{"compound": "interstitial hydrogen in amorphous indium gallium zinc oxide (In:Ga:Zn = 2:1:1)", "system": "Zn–H–Zn bridge in charge state -1, bonds of 1.61 and 1.73 Å, min. H···O separation 2.55 Å", "method": "r2SCAN", "remark": "a learned potential made the glass; this method's wavenumbers just missed their lab check", "highest-frequency H vibrational mode (harmonic) [cm-1]": 1663, "QB(H) [e]": -0.44}
{"compound": "O vacancy holding one H in amorphous In-Ga oxide (In:Ga = 1:2)", "system": "charge state -1, H bonded to Ga (1.57 Å) and In (2.18 Å), closest O 2.73 Å away from H", "method": "r2SCAN", "remark": "a learned potential made the glass; this method's wavenumbers just missed their lab check", "highest-frequency H vibrational mode (harmonic) [cm-1]": 1852, "QB(H) [e]": -0.43}
{"compound": "O vacancy holding one H in amorphous Ga-Zn oxide (Ga:Zn = 1:2)", "system": "Zn–H–Zn bridge in charge state -1, bonds of 1.66 and 1.69 Å, min. H···O separation 2.63 Å", "method": "r2SCAN", "remark": "a learned potential made the glass; this method's wavenumbers just missed their lab check", "highest-frequency H vibrational mode (harmonic) [cm-1]": 1593, "QB(H) [e]": -0.44}
{"compound": "one hydrogen atom at an oxygen vacancy site in amorphous InGaZnO4 with a low density of 5.53 g/cm³", "system": "charge state -1, H bonded to Zn (1.72 Å) and In (1.96 Å), closest O 2.44 Å away from H", "method": "r2SCAN", "remark": "a learned potential made the glass; this method's wavenumbers just missed their lab check", "highest-frequency H vibrational mode (harmonic) [cm-1]": 1286, "QB(H) [e]": -0.47}
{"compound": "interstitial hydrogen in amorphous indium gallium zinc oxide (In:Ga:Zn = 1:4:1)", "system": "charge -1, with H bonded to Ga at 1.77 Å, In at 1.87 Å, Ga at 2.16 Å, and 2.33 Å from the nearest O", "method": "r2SCAN", "remark": "a learned potential made the glass; this method's wavenumbers just missed their lab check", "highest-frequency H vibrational mode (harmonic) [cm-1]": 1630, "QB(H) [e]": -0.50}
{"compound": "O vacancy filled by one H in amorphous In-Ga-Zn oxide, In:Ga:Zn atomic ratio 1:2:1", "system": "charge state -1, H bonded to Zn (1.61 Å) and Ga (1.76 Å), closest O 2.53 Å away from H", "method": "r2SCAN", "remark": "a learned potential made the glass; this method's wavenumbers just missed their lab check", "highest-frequency H vibrational mode (harmonic) [cm-1]": 1730, "QB(H) [e]": -0.44}
{"compound": "H_i in a-In-Ga-O (In:Ga = 3:1)", "system": "In–H–In bridge in charge state -1, bonds of 1.87 and 2.03 Å, min. H···O separation 2.46 Å", "method": "r2SCAN", "remark": "a learned potential made the glass; this method's wavenumbers just missed their lab check", "highest-frequency H vibrational mode (harmonic) [cm-1]": 1413, "QB(H) [e]": -0.46}
{"compound": "O vacancy holding one H in amorphous In-Sn oxide (In:Sn = 9:1)", "system": "In–H–In bridge in charge state -1, bonds of 1.93 and 2.10 Å, min. H···O separation 2.57 Å", "method": "r2SCAN", "remark": "a learned potential made the glass; this method's wavenumbers just missed their lab check", "highest-frequency H vibrational mode (harmonic) [cm-1]": 1132, "QB(H) [e]": -0.52}
{"compound": "one H trapped in an O vacancy in amorphous Ga2O3", "system": "Ga–H–Ga bridge in charge state -1, bonds of 1.68 and 1.90 Å, min. H···O separation 2.32 Å", "method": "r2SCAN", "remark": "a learned potential made the glass; this method's wavenumbers just missed their lab check", "highest-frequency H vibrational mode (harmonic) [cm-1]": 1508, "QB(H) [e]": -0.50}
{"compound": "O vacancy filled by one H in amorphous In-Ga-Zn oxide, In:Ga:Zn atomic ratio 4:2:3", "system": "charge state +1, H bonded to Ga (1.63 Å) and In (2.00 Å), closest O 2.80 Å away from H", "method": "r2SCAN", "remark": "a learned potential made the glass; this method's wavenumbers just missed their lab check", "highest-frequency H vibrational mode (harmonic) [cm-1]": 1703, "QB(H) [e]": -0.45}
{"compound": "O vacancy holding one H in amorphous In-Ga-Sn-Zn oxide (In:Ga:Sn:Zn = 2:1:1:2)", "system": "charge state -1, H bonded to Zn (1.80 Å) and Sn (1.83 Å), closest O 2.38 Å away from H", "method": "r2SCAN", "remark": "a learned potential made the glass; this method's wavenumbers just missed their lab check", "highest-frequency H vibrational mode (harmonic) [cm-1]": 1644, "QB(H) [e]": -0.46}
{"compound": "O vacancy filled by one H in amorphous In-Ga-Sn oxide, In:Ga:Sn atomic ratio 4:1:1", "system": "charge state +1, H bonded to Ga (1.66 Å) and In (2.13 Å), closest O 2.74 Å away from H", "method": "r2SCAN", "remark": "a learned potential made the glass; this method's wavenumbers just missed their lab check", "highest-frequency H vibrational mode (harmonic) [cm-1]": 1489, "QB(H) [e]": -0.45}
{"compound": "O vacancy filled by one H in amorphous In-Ga-Zn oxide, In:Ga:Zn atomic ratio 3:2:1", "system": "In–H–In bridge in charge state -1, bonds of 1.87 and 2.01 Å, min. H···O separation 2.58 Å", "method": "r2SCAN", "remark": "a learned potential made the glass; this method's wavenumbers just missed their lab check", "highest-frequency H vibrational mode (harmonic) [cm-1]": 1313, "QB(H) [e]": -0.49}
{"compound": "O vacancy holding one H in amorphous Ga-Zn oxide (Ga:Zn = 1:5)", "system": "in the -1 charge state, where hydrogen bonds to gallium at 1.71 Å and zinc at 1.83 and 2.23 Å and sits 2.40 Å from the nearest oxygen", "method": "r2SCAN", "remark": "a learned potential made the glass; this method's wavenumbers just missed their lab check", "highest-frequency H vibrational mode (harmonic) [cm-1]": 1330, "QB(H) [e]": -0.47}
{"compound": "an O vacancy holding one H in amorphous In-Ga-Zn oxide (In:Ga:Zn = 3:1:2)", "system": "charge +1, with H bonded to In at 1.78 Å, In at 2.29 Å, and 2.52 Å from the nearest O", "method": "r2SCAN", "remark": "a learned potential made the glass; this method's wavenumbers just missed their lab check", "highest-frequency H vibrational mode (harmonic) [cm-1]": 1636, "QB(H) [e]": -0.43}
{"compound": "H_i in a-In-Zn-O (In:Zn = 5:1)", "system": "In–H–In bridge in charge state -1, bonds of 1.89 and 1.98 Å, min. H···O separation 2.41 Å", "method": "r2SCAN", "remark": "a learned potential made the glass; this method's wavenumbers just missed their lab check", "highest-frequency H vibrational mode (harmonic) [cm-1]": 1269, "QB(H) [e]": -0.42}